Computed values

## tetragonal WNi₉Sn₂ [P4/mmm], cadmium-for-tin substitution (CdSn), site fraction 1/8
PET-MAD-S 1.6 (machine-learned potential) results
energy of substitution: 0.73 eV

## rhombohedral Ga₇P₄As₂Sb [R3m], indium-for-gallium substitution (InGa) (site 3 of 7), site fraction 1/21
r²SCAN results
energy of substitution: 0.31 eV

## orthorhombic magnesium silicon nitride [Pna2₁], boron-for-silicon substitution (BSi), site fraction 1/8
MACE-MPA-0+D3(BJ) (machine-learned potential) results
energy of substitution: 2.79 eV

## 3R-copper indium oxide, bismuth-for-copper substitution (BiCu), site fraction 1/7
r²SCAN results
energy of substitution: 1.17 eV

## rhombohedral Ag₃TiF₇ [R3m], antimony-for-titanium substitution (SbTi), site fraction 1/4
r²SCAN results
remark: doubtful
energy of substitution: 6.82 eV

## monoclinic SrAgBiSe₃ [P2₁/m], antimony-for-bismuth substitution (SbBi), site fraction 1/4
r²SCAN+rVV10 results
energy of substitution: 0.53 eV

## tetragonal CaRh₂Ge₂ [I4/mmm], hafnium-for-calcium substitution (HfCa), site fraction 1/5
vdW-DF2 results
energy of substitution: 2.27 eV

## trigonal BiCo₂F₉ [P321], chlorine-for-fluorine substitution (ClF) (next to 1 Co), site fraction 1/27
r²SCAN+rVV10 results
remark: not the ground state; doubtful: the cells may differ in a second way, such as a distortion that only some of them made, so their differences needn't come from the stated change
energy of substitution: 1.03 eV

## rhombohedral RbLi₂SbBr₆ [R3̄], tin-for-antimony substitution (SnSb), site fraction 1/4
HSE06 results
energy of substitution: -0.05 eV

## chalcopyrite copper indium telluride, strontium-for-indium substitution (SrIn), site fraction 1/8
BEEF-vdW results
remark: doubtful: it includes the strain energy of another functional's geometry
energy of substitution: -1.41 eV

## orthorhombic Sc₄SbTe₃ [Cmmm], arsenic-for-antimony substitution (AsSb), site fraction 1/4
r²SCAN results
energy of substitution: -1.18 eV

## rhombohedral In₃Se₄ [R3̄m], lutetium-for-indium substitution (LuIn) (6-fold site), site fraction 1/12
vdW-DF-C09 results
remark: doubtful: it includes the strain energy of another functional's geometry
energy of substitution: -2.54 eV

## 2H-WSe2 [P63/mmc], Si substituting for W, 1 in 8
HSE06+D3(BJ) results
energy of substitution: 4.22 eV

## HfTaS2Se2 [P3m1], Te substituting for S (next to 3 Hf), 1 in 8
PET-OMat-S (machine-learned potential) results
remark: doubtful: it includes the strain energy of another functional's geometry
energy of substitution: 1.32 eV

## tetragonal TiPt₅P [P4/mmm], sulfur-for-phosphorus substitution (SP), site fraction 1/4
r²SCAN+SOC results
energy of substitution: 2.00 eV

## K2Pb2AsSb [P3m1], Se substituting for Sb, 1 in 4
HSE06 results
remark: doubtful: it includes the strain energy of another functional's geometry
energy of substitution: -0.51 eV